Computed values

With binary-encounter-Bethe (BEB) theory on G0W0 levels//ωB97X-D3(BJ), we obtain for gaseous Si(nPr)F2 (name: difluoro(propyl)silicon) (remark: not checked against measurements) a total electron-impact ionization cross section at 70 eV of 13.2 Å², a total electron-impact ionization cross section at 100 eV of 13.2 Å², a total electron-impact ionization cross section at 200 eV of 10.9 Å², a total electron-impact ionization cross section at 500 eV of 6.62 Å² and a total electron-impact ionization cross section at 1000 eV of 4.07 Å². Calculations on gaseous SnH2(NH2)2 (name: diamidodihydridotin) with binary-encounter-Bethe (BEB) theory on G0W0 levels//ωB97X-D3(BJ) (remark: not checked against measurements) yield a total electron-impact ionization cross section at 70 eV of 10.5 Å², a total electron-impact ionization cross section at 100 eV of 10.1 Å², a total electron-impact ionization cross section at 200 eV of 7.79 Å², a total electron-impact ionization cross section at 500 eV of 4.49 Å² and a total electron-impact ionization cross section at 1000 eV of 2.70 Å².